DFT results

| compound | space group | case | theory | remark | result | experimental value |
|---|---|---|---|---|---|---|
| cubic Cu7 F48 Mg1 Sb8 | Fm3̄m | - | DFT (r2SCAN) | - | atomic volume 16 Å^3/atom | - |
| tetragonal Al1 Te2 Tl1 | I4/mcm | temperature: 300, doping: 20 | scattering in proportion to the density of states in r²SCAN with spin-orbit coupling | - | thermopower at 300 K for electron doping of 10²⁰ cm⁻³ in the DOS scattering model -39 μV K⁻¹; thermopower at p = 10²⁰ cm⁻³ and T = 300 K with a scattering rate proportional to the density of states 89 μV K⁻¹ | - |
| C40 titanium disilicide | - | (101̄0) surface plane | DFT (r2SCAN) | - | work function 3.8 eV | TiSi2 (Fddd): work function 3.95 eV |
| monoclinic Ag1 Cl4 Na1 | P2₁/c | - | r²SCAN+rVV10 | - | rigidity modulus 8 GPa; modulus of elasticity 21 GPa | - |
| K3In2Te4 | P-1 | - | DFT (r2SCAN) | - | rigidity modulus 4 GPa; modulus of elasticity 11 GPa | - |
| monoclinic O14 S4 Si1 | P2₁/c | - | r²SCAN+rVV10 | - | energy gain upon hole self-trapping 1.06 eV; energy of the self-trapped hole level above the valence band maximum 2.62 eV | - |
| Ta4VGe3 | I4/mcm | - | DFT (r2SCAN) | - | mass per unit volume 13.00 g/cm^3; decomposition energy (negative if stable) 10 meV per atom; atomization energy per atom 6.44 eV atom⁻¹; density of states at the Fermi energy 0.35 per eV per atom | - |
| orthorhombic As1 Ru1 Ti1 | Ima2 | - | DFT (r2SCAN) | the magnetic order is undecided | maximum on-site magnetic moment 0.49 Bohr magnetons; μ_0M 0.08 T; spin polarization ratio at the Fermi energy (absolute value) 0.00 %; magnetic energy difference ΔE = E_other − E_FM (lowest-energy other order) 0.0 meV per magnetic atom | - |